| compound | symmetry | theory | energy of formation [eV per atom] |
|---|---|---|---|
| Co1 La3 | #62 | PBEsol | -0.09 |